According to r2SCAN ΔSCF, the tin-hydrogen pair (Sn_Si–Hᵢ) in Si (charge +1, atom: Si with 1 H at 1.53 Å and 3 Si at 2.34 Å, 1.5 Å from the defect) (remark: such values missed their lab check; one k-point can split like atoms by about 0.3 eV; the frozen core may make Si's shifts 10 to 20% too large) has an initial-state contribution to the Si 2p core-level shift relative to the perfect crystal of 0.75 eV and a ΔEB(Si 2p) due to final-state effects (vs. the pristine host) of 0.05 eV.
According to r2SCAN+rVV10, one H2 molecule in amorphous AlN network (at the minimum-energy site of one simulation cell, centre 2.36 Å from the closest atom of the guest-free glass, closest contact H···N = 2.20 Å) (remark: not checked against measurements; a learned potential made the glass; for the intact gas, which may also react with the glass) has an energy of solution from the gas phase (negative if energetically favourable) of 0.63 eV and a vibrational zero-point contribution to the solution energy E_sol of 0.17 eV.
According to RPBE//rev-vdW-DF2, the elementary step AlH₂Cl* → AlH₂* + Cl* at the Al/Ir-terminated (110) surface of IrAl (remark: this method puts whole depositions too far uphill; a bond is so stretched that an adsorbate may be little more than its pieces) has a surface reaction energy ΔE, each adsorbate in its own cell of 1.06 eV.
At the rev-vdW-DF2 level, an adlayer of CH3O on Mo(110) (1.12 nm² cell) shows an average formation energy per adsorbate at a coverage of 11.6 nm⁻², relative to gas-phase CH₄, H₂O and H₂ of 0.31 eV and an average formation energy per adsorbate at a coverage of 12.5 nm⁻², relative to gas-phase CH₄, H₂O and H₂ of 0.49 eV.
At the ωB97X-D3(BJ) level, gaseous PdI⁺ (triplet, cation of: palladium monoiodide) (remark: a ground state's spin is unsure) shows a vibrational zero-point energy of 0.011 eV and a vibrational wavenumber in the harmonic approximation of 183 1/cm.
At the ωB97M-V//r2SCAN+rVV10 level, the reaction [C6H4N3]* + Ru(EtCp)2 → EtCp* + [C6H4N3]Ru(EtCp) (Ru(EtCp)2 = bis(ethylcyclopentadienyl)ruthenium) at a full inhibitor layer of benzotriazole (bound by benzotriazole + OH* → C6H4N3* + H2O; 2.1 per nm²) on a-SiO₂ with a surface OH coverage of 4.1 per nm² (1.45 nm² of surface per supercell) (remark: not checked against measurements; one patch of a glass that a learned potential made; the slab has a lower form) shows a reaction energy from the separated reactants to the separated products of 2.93 eV.
According to r2SCAN ΔSCF on r2SCAN+rVV10 geometries, a C atom (bonded to 2 O and C, and to Ni of the surface) of intact adsorbed CF3COOH on bare NiAl(110) (coverage 1.08 per nm²) (remark: its lab check passed, but had no case like this) has a C 1s binding energy (referenced to the Fermi level, calibrated to one measured line) of 286.67 eV.
At the r²SCAN level, a sulfur-for-oxygen substitution in ordered Hf₀.₅Zr₀.₅O₂ (Pc, monoclinic) (polar orthorhombic phase, Hf and Zr in alternate (001) planes, charge +2, on the O site with 2 Hf at 2.04 to 2.13 Å and 1 Zr at 2.17 Å, atom: Hf with 6 O at 1.97 to 2.20 Å and 1 S at 2.45 Å, 2.4 Å from the defect) shows a Hf Bader charge q (ground state) of 2.56 e and a Δq_Bader(Hf) relative to the pristine bulk of -0.10 e.
At the RPBE//rev-vdW-DF2 level, the reaction Ni(Cp)* → Ni(cyclo[CCHCHCHCH])* + H* on Si-terminated NiSi2(111) (remark: this method puts whole depositions too far uphill) shows a surface reaction energy ΔE, each adsorbate in its own cell of 0.10 eV.
According to PBEsol, polar orthorhombic (Pca21) HfO2 with Al on 6.25% of the cation sites and F on 3.12% of the anion sites (stress-free, one quasi-random Hf30Al2O62F2 cell, uniform polarization reversal through the tetragonal structure) (remark: not checked against measurements; the tetragonal structure is distorted) has an activation barrier for ferroelectric switching of 67.8 meV per formula unit, an energy offset of the reversed-polarization state from the starting state, without dopant migration of 23.0 meV per formula unit and a switched charge density along c divided by two (Ps) of 47.9 μC/cm².
At the LDA level, perovskite SrTiO₃ with 1 Sr replaced by Ba in a supercell of 4 formula units (stress-free, space group Pmm2, pseudocubic axes a ≤ b ≤ c) (remark: not checked against measurements; a lower form of the perovskite cell exists; the cell is polar, so this may be a frozen ferroelectric's response; its symmetry isn't settled; omits the quantum motion that keeps real SrTiO3 non-polar; includes local shifts around the defects) shows a formal-charge ionic polarization of 9.1 μC/cm².
At the r2SCAN+rVV10 level, the reaction SiH2Cl2(g) → SiH2Cl* + Cl* (dissociative adsorption; the two halves go to facing atoms of two dimer rows) at whichever two nearby dimer atoms give the lowest path (bare Ge and bare Ge) on clean Si(001)-(2×1) with the top three layers replaced by Ge (slab model with a 2.36 nm² lateral cell) (remark: this method missed its lab check on barriers; no saddle was found; the barrier from the intact adsorbed state is unknown) shows an activation barrier relative to the start of the reaction pathway of 0.00 eV.